Computed values

- alpha-quartz SiO2 (P3221, no. 154), vacancy-F pair (V_Si–F_O), charge -1, atom: F with 1 Si at 1.58 Å, part of the defect: DFT (r2SCAN) ground-state Bader charge of F -0.84 e
- amorphous Al2O3 with 7.2 F atoms/nm², surface F atom (bonded to 2 Al; level with the surface's top heavy atom; one of 2 alike): r²SCAN on r²SCAN+rVV10 geometries (remark: one small patch, and a learned potential made the glass; the surface is metastable, as it has a lower form) ground-state Bader charge of F -0.87 e, final-state partial charge on F from Bader analysis, including the charge of the core hole -0.03 e, range of initial-state F 1s core-level shifts among like atoms (max − min) 0.47 eV
- bare Ru(0001) slab, F atom (bonded to C; one of 3 alike) of intact adsorbed CF3, 0.99 nm⁻² coverage: r²SCAN on r²SCAN+rVV10 geometries ground-state Bader charge of F -0.66 e, final-state partial charge on F from Bader analysis, including the charge of the core hole 0.00 e, adsorbate's uptake of Bader electrons in response to core ionisation (overstates the charge transfer) 0.45, range of initial-state F 1s core-level shifts among like atoms (max − min) 0.06 eV
- surface-fluorinated (-111)-oriented monoclinic HfO2 (fluorine areal density 18.3 nm⁻²), F atom (bonded to C; one of 6 alike) of intact adsorbed hexafluoroacetylacetone (enol), 0.76 nm⁻² coverage: r²SCAN on r²SCAN+rVV10 geometries (remark: the surface is metastable, as it has a lower form; a bond of the surface opens) ground-state Bader charge of F -0.64 e, final-state partial charge on F from Bader analysis, including the charge of the core hole 0.08 e, adsorbate's uptake of Bader electrons in response to core ionisation (overstates the charge transfer) 0.05, range of initial-state F 1s core-level shifts among like atoms (max − min) 0.15 eV